First-principles data

* KTl2MnCl6 in P-1: r²SCAN+U+rVV10 magnetic moment 0.40 Bohr magnetons per atom